First-principles data

Within PBEsol+DMFT, Ti substituting for Cr in CuInCr4S8 (space group F-43m) (1 in 8) is found to have a maximum PM-phase persistent d-shell moment of 3.072 μB and a max. instantaneous d moment of 3.302 μB. the AuAg3(001) surface (space group Cmcm) (9.4 Å film) was studied in r2SCAN, where its mean NN distance equals 2.885 angstrom, its z_max − z_min of the slab's atomic positions equals 7.142 angstrom and its minimum nearest-neighbour distance equals 2.879 angstrom. Within r2SCAN, the HfRhNiSn(110) surface (space group F-43m) (6.7 Å film) is found to have a mean NN distance of 2.660 angstrom, a z_max − z_min of the slab's atomic positions of 4.756 angstrom and a minimum nearest-neighbour distance of 2.609 angstrom. Within HISS, a W atom occupying a Nb lattice site (W_Nb) in NbVSb4 (space group Cm) (1 in 6) is found to have a N(E) within ~0.4 eV of EF of 0.203 states/eV per atom. A Ge atom occupying an In lattice site (Ge_In) in InGaAl2N4 (space group P-42c) (1 in 4) was studied in LDA (remark: doubtful: it includes the strain energy of another functional's geometry), where its ΔE_sub equals 0.9 eV. Within PBEsol, a Zn atom occupying a Si lattice site (Zn_Si) in ZrPdSi (space group Pnma) (12.5% Zn) is found to have a theoretical highest occupied to lowest unoccupied eigenvalue gap of 0.000 eV. An Ag atom occupying a Ni lattice site (Ag_Ni) in Pd4NiCuSn2 (space group Pmmm) (1 in 4) was studied in r2SCAN, where its ΔE_sub equals 0.5 eV. Within r2SCAN, Mg4IrCu (space group P4/mmm) is found to have a cell parameter a of 3.208 angstrom, a lattice parameter c of 9.899 angstrom, a ρ_calc of 5.755 g/cm^3, a mean NN distance of 2.691 angstrom and a minimum nearest-neighbour distance of 2.669 angstrom. Co3Ga2Al (space group P4/mmm) was studied in HSE06 (remark: doubtful: it includes the strain energy of another functional's geometry), where its formation energy equals -0.2 eV atom⁻¹. Neutral antisite Te on the Ni sublattice (Te_Ni) in NiTeO2 (space group R-3m) (32-atom cell, from the pure elements) was studied in PBEsol (remark: doubtful), where its defect formation energy equals 0.3 eV. the RhGa4(001) surface (space group P-42_1c) (9.7 Å film) was studied in SCAN (remark: doubtful), where its N(E) within ~0.2 eV of EF equals 0.247 states/eV per atom. the rock-salt barium polonide(110) surface (12.5 Å film) was studied in HSE06, where its ionization energy equals 4.1 eV. Within MACE-MPA-0 (machine-learned potential), Mg2SnSiAs4 (space group I-4) is found to have a VRH shear modulus G of 21.78 GPa, an aggregate Young's modulus Y (VRH) of 58.70 GPa, a stiffness matrix element C11 of 87.79 GPa, a stiffness matrix element C12 of 54.86 GPa, a stiffness matrix element C13 of 54.59 GPa and a stiffness matrix element C33 of 75.75 GPa. A 2D slab of Ge2PtS2Te2 was studied in r²SCAN+D3(BJ)-ATM, where its ionization energy equals 6.1 eV. Within r2SCAN, the (110) surface of YbPdBi (space group F-43m) (7.0 Å film) is found to have a surface formation energy of 1.0 J/m^2. Within HSE06, Ga5N2P2Sb (space group R3m) is found to have a theoretical band-gap energy of 0.0 eV.